DFT results

Crystal, Symmetry, System, Functional, Remark, Result
tetragonal KNaFeGeO₄, I-4, -, HSE06, with a line 99% as strong at 434 cm⁻¹, frequency ω of the mode with the highest IR intensity at the HSE06 level 705 cm^-1
hexagonal Cu₃Ge, P6₃cm, -, r2SCAN, -, K_0 132 GPa
NiAs-type PtBi, P6₃/mmc, -, r2SCAN+rVV10, -, crystallographic density D_x 14.75 g/cm³; energy relative to the most stable decomposition products -56 meV atom⁻¹; crystal binding energy relative to isolated atoms 4.56 eV per atom; density of states at the Fermi level 0.44 per eV per atom
triclinic LiGaGe₂Si₅As₂, P1, (001) face, r2SCAN+rVV10, -, surface energy σ 0.57 J m-2
orthorhombic ZrWCo, Imma, (110) face, r2SCAN, -, surface energy σ 2.65 J m-2
cubic DyNi₄Cd, F-43m, -, r2SCAN, 4f moments left out; the magnetic order is undecided, net spin moment 0.10 μB/atom
orthorhombic Ca₉Pd, Pnma, -, r2SCAN, -, crystallographic density D_x 1.99 g/cm³; energy relative to the most stable decomposition products 1 meV atom⁻¹; crystal binding energy relative to isolated atoms 2.45 eV per atom; density of states at the Fermi level 0.79 per eV per atom
SrSi(BO3)2, R-3, -, r2SCAN, -, clamped-ion dielectric permittivity ε(∞) 2.92; lowest zone-centre optical mode frequency 140 cm^-1; frequency of the highest optical mode at the Γ point (LO–TO splitting included) 1432 cm^-1